DFT results

1. amorphous Si3N4 film surface with NH2 and NH site densities of 4.3 and 4.3 nm⁻², respectively, reaction N-H* + HfCp(NMe2)3 → N-Hf(C5H5)(NMe2)2* + HNMe2 (HfCp(NMe2)3 = (cyclopentadienyl)tris(dimethylamido)hafnium) at a full inhibitor layer of 2,2,6,6-tetramethyl-3,5-heptanedione (enol) (bound by Hthd + NH2* → C11H19O2* + NH3; 1.7 per nm²), less one molecule per cell,, cell footprint 1.16 nm², gas pressure set to 10 Pa: transition-state theory on ωB97M-V//r2SCAN+rVV10 (remark: not checked against measurements; its edge-sharing tetrahedra may be unusually reactive; one patch of a glass that a learned potential made; the reference layer relaxed to a lower form; the slab has a lower form; with estimated vibrations) log10 of the net rate per site in s⁻¹, ignoring competing reactions (150 °C) -3.9, log10 of the net rate per site in s⁻¹, ignoring competing reactions (250 °C) -4.1, log10 of the net rate per site in s⁻¹, ignoring competing reactions (350 °C) -4.2
2. clean Ru(0001), reaction MoO2Cl2 → MoOCl2* + O* at a full inhibitor layer of trimethoxy(propyl)silane (bound by Si(nPr)(OMe)3 → SiC6H15O3* + ½ H2; 1.9 per nm²), cell footprint 1.57 nm², gas pressure set to 10 Pa: transition-state theory on r2SCAN+rVV10 (remark: not checked against measurements; from a constrained structure, not a true saddle; the adsorbed precursor is ionized, so this holds only at about one per cell; the inhibitors move aside, over an unknown barrier; the product can fall back, so it assumes a further step that takes 1 s; the top may be a constrained point on the way into the layer; with estimated vibrations) log10 of the net rate per site in s⁻¹, ignoring competing reactions (250 °C) 4.2, log10 of the net rate per site in s⁻¹, ignoring competing reactions (400 °C) 4.2, log10 of the net rate per site in s⁻¹, ignoring competing reactions (550 °C) 3.1
3. amorphous SiO2 with 4.1 OH per nm², reaction [C2H3O2]* + Ru(EtCp)(dmpd) → dmpd* + [C2H3O2]Ru(EtCp)* (Ru(EtCp)(dmpd) = (2,4-dimethylpentadienyl)(ethylcyclopentadienyl)ruthenium) at a full inhibitor layer of acetic acid (bound by AcOH + OH* → C2H3O2* + H2O; 3.4 per nm²), 1.45 nm² cell, gas at 10 Pa: transition-state theory on HSE06-D3(BJ)//r2SCAN+rVV10 (remark: not checked against measurements; a higher saddle may lie on the way; crowded by its periodic images; from a constrained structure, not a true saddle; one patch of a glass that a learned potential made; the slab has a lower form; with estimated vibrations) log10 of the net rate per site in s⁻¹, ignoring competing reactions (150 °C) -30.2, log10 of the net rate per site in s⁻¹, ignoring competing reactions (250 °C) -24.8, log10 of the net rate per site in s⁻¹, ignoring competing reactions (350 °C) -21.1
4. non-crystalline Al2O3 with 7.2 surface OH groups per square nanometer, reaction triazole* → triazole at a full inhibitor layer of 1,2,4-triazole (bound by triazole + OH* → C2H2N3* + H2O; 2.7 per nm²), slab cell with a surface area of 1.11 nm²: transition-state theory on ωB97M-V//r2SCAN+rVV10 (remark: r2SCAN+rVV10 missed its lab check on layers' densities and losses; one patch of a glass that a learned potential made; the saddle may be that of another motion; the slab has a lower form) log10 of the net rate per site in s⁻¹, ignoring competing reactions (150 °C) -3.2, log10 of the net rate per site in s⁻¹, ignoring competing reactions (250 °C) 0.9, log10 of the net rate per site in s⁻¹, ignoring competing reactions (350 °C) 3.6, log10 of the net rate per site in s⁻¹, ignoring competing reactions (450 °C) 5.6
5. amorphous HfO2 with 6.7 OH per nm², reaction MoCl5 → MoCl4* + Cl* at a full inhibitor layer of acetylacetone (enol) (bound by Hacac + OH* → C5H7O2* + H2O; 3.3 per nm²), less one molecule per cell,, 1.19 nm² cell, gas at 10 Pa: transition-state theory on optB88-vdW//r2SCAN+rVV10 (remark: not checked against measurements; from a constrained structure, not a true saddle; one patch of a glass that a learned potential made; other bonds change too; the product can fall back, so it assumes a further step that takes 1 s; the top may be a constrained point on the way into the layer; with estimated vibrations) log10 of the net rate per site in s⁻¹, ignoring competing reactions (250 °C) 1.8, log10 of the net rate per site in s⁻¹, ignoring competing reactions (400 °C) -1.4, log10 of the net rate per site in s⁻¹, ignoring competing reactions (550 °C) -3.6
6. clean W(110), reaction Hf(NMe2)4 → C8H23HfN4* + H* (by C-H scission; Hf(NMe2)4 = tetrakis(dimethylamido)hafnium) at a full inhibitor layer of pyrrole (bound by pyrrole → C4H4N* + ½ H2; 4.7 per nm²), less one molecule per cell,, cell footprint 1.48 nm², gas pressure set to 10 Pa: transition-state theory on r2SCAN+rVV10 (remark: not checked against measurements; assumes that the H is carried off; with estimated vibrations) log10 of the net rate per site in s⁻¹, ignoring competing reactions (150 °C) -0.8, log10 of the net rate per site in s⁻¹, ignoring competing reactions (250 °C) -2.0, log10 of the net rate per site in s⁻¹, ignoring competing reactions (350 °C) -2.7
7. bare (100) face of TiN, reaction [C5H9O2]* + MoO2Cl2 → Cl* + [C5H9O2]MoO2Cl* at a full inhibitor layer of pivalic acid (bound by tBuCOOH → C5H9O2* + ½ H2; 3.9 per nm²), cell footprint 1.78 nm², gas pressure set to 10 Pa: transition-state theory on rev-vdW-DF2//r2SCAN+rVV10 (remark: not checked against measurements; from a constrained structure, not a true saddle; its electronic state is in doubt; the adsorbed precursor is ionized, so this holds only at about one per cell; the final products' energy is unknown; the reference layer relaxed to a lower form; with estimated vibrations) log10 of the net rate per site in s⁻¹, ignoring competing reactions (250 °C) -33.1, log10 of the net rate per site in s⁻¹, ignoring competing reactions (400 °C) -26.1, log10 of the net rate per site in s⁻¹, ignoring competing reactions (550 °C) -21.7